DFT results

| Formula | Symmetry | System | Functional | Remark | Specific surface energy [J/m²] |
|---|---|---|---|---|---|
| rhombohedral Ti$_2$NAs(11-20) surface | R3m | 9.4-Å-thick slab | HSE | doubtful: it includes the strain energy of another functional's geometry | 1.86 |
| cubic Nb$_3$V(110) surface | Fm-3m | 9.1-Å-thick slab | optB88-vdW | doubtful: it includes the strain energy of another functional's geometry | 2.31 |